Formula, Case, Functional, Remark, Unit cell parameter a [angstrom], Length of lattice vector b [angstrom], Lattice parameter c [angstrom], V/f.u. [Å^3], Maximum deviation from 90° of the angles between lattice vectors [°]
rutile TiO2 with 1 Ge for Ti in 8 formula units, "(110) film at -2% biaxial strain, space group C2/m, the ideal rutile cell's axes a ≤ b", r2SCAN+rVV10, not checked against measurements; for one orientation of the dopants, 4.549, 4.549, 2.886, 29.83, 2.1